Calculated properties

Task: estimate the r2SCAN result for fluorine on the nitrogen sublattice at a threading edge dislocation with b = 1/3⟨11-20⟩ in gallium mononitride (space group #186) (Burgers vector 1/3⟨11-20⟩, line along [0001], glide plane (1-100), core structure: 8 ring, one defect per 10.4 Å of line) (remark: not checked against measurements).
Answer: charge transition level ε(+2/+1) at the dislocation core, relative to the bulk VBM 0.74 eV, charge transition level ε(+1/0) at the dislocation core, relative to the bulk VBM 0.94 eV, charge transition level ε(0/-2) at the dislocation core, relative to the bulk VBM 1.63 eV and Fermi level above the bulk VBM at which the defect in the bulk changes between charge states +2 and 0 2.10 eV

Q: What does r2SCAN give for interstitial Cu atom at the Te-core interstitial Frank partial in cadmium(II) telluride (space group #216) (b = 1/3⟨111⟩, line direction ⟨110⟩, stacking fault on (111), lowest-energy core structure found, one defect per 18.5 Å of dislocation line) (remark: not checked against measurements; includes the potential of a charged line, which depends on the cell)?
A: The charge transition level ε(+1/-1) at the dislocation core, relative to the bulk VBM is 0.70 eV.

Q: What does r2SCAN give for Zn substituting for Al at the Al core of a 90° Shockley partial in aluminium arsenide (space group #216) (Burgers vector 1/6⟨112⟩, line along ⟨110⟩, glide plane (111), core structure: glide set, with the double-period reconstruction, one defect per 16.1 Å of line) (remark: not checked against measurements)?
A: The Fermi level above the bulk VBM at which the defect in the bulk changes between charge states 0 and -1 is 0.10 eV.

Task: estimate the HSE06 on r²SCAN geometries result for O substituting for Sb at the Sb core of a 90° Shockley partial in gallium(III) antimonide (space group #216) (Burgers vector 1/6⟨112⟩, line along ⟨110⟩, glide plane (111), core structure: glide set, with the double-period reconstruction, one defect per 17.3 Å of line) (remark: not checked against measurements; includes the potential of a charged line, which depends on the cell; an electronic state is unsure).
Answer: charge transition level ε(-1/-2) at the dislocation core, relative to the bulk VBM 0.55 eV

Q: What does HSE06 on r²SCAN geometries give for gold on the gallium sublattice at the As-core 30° Shockley partial dislocation in gallium monoarsenide (space group #216) (Burgers vector 1/6⟨112⟩, line along ⟨110⟩, glide plane (111), core structure: glide set, with its core atoms paired along the line, one defect per 16.0 Å of line) (remark: not checked against measurements; includes the potential of a charged line, which depends on the cell)?
A: The charge transition level ε(0/-1) at the dislocation core, relative to the bulk VBM is 0.58 eV.

Q: What does HSE06 on r²SCAN geometries give for interstitial Si at the Si core of the basal 90° Shockley partial in SiC (space group P63mc) (4H polytype, Burgers vector 1/3⟨1-100⟩, line along ⟨11-20⟩, glide plane (0001), core structure: glide set, with the single-period reconstruction, one defect per 12.3 Å of line) (remark: not checked against measurements)?
A: The Fermi level above the bulk VBM at which the defect in the bulk changes between charge states +2 and 0 is 2.17 eV.

Q: What does r2SCAN give for Si_i at the core of the undissociated screw dislocation in elemental silicon (space group #227) (Burgers vector 1/2⟨110⟩, line along ⟨110⟩, core structure: glide set, reconstructed with a double period, one defect per 15.4 Å of line) (remark: not checked against measurements)?
A: The charge transition level ε(0/-1) at the dislocation core, relative to the bulk VBM is 0.52 eV, the Fermi level above the bulk VBM at which the defect in the bulk changes between charge states +2 and +1 is 0.42 eV and the Fermi level above the bulk VBM at which the defect in the bulk changes between charge states +1 and 0 is 0.47 eV.

Q: What does HSE06 on r²SCAN geometries give for copper on the gallium sublattice at the P-core 30° Shockley partial dislocation in gallium monophosphide (space group #216) (Burgers vector 1/6⟨112⟩, line along ⟨110⟩, glide plane (111), core structure: glide set, with its core atoms paired along the line, one defect per 15.4 Å of line) (remark: not checked against measurements; includes the potential of a charged line, which depends on the cell)?
A: The charge transition level ε(-1/-2) at the dislocation core, relative to the bulk VBM is 1.02 eV.

Task: estimate the HSE06 on r²SCAN geometries result for sodium on the zinc sublattice at the Se-core 30° Shockley partial dislocation in zinc monoselenide (space group #216) (b = 1/6⟨112⟩, ξ ∥ ⟨110⟩, slip plane (111), lowest-energy core configuration found, one defect every 16.0 Å along the line) (remark: not checked against measurements; includes the potential of a charged line, which depends on the cell).
Answer: charge transition level ε(+1/-1) at the dislocation core, relative to the bulk VBM 1.53 eV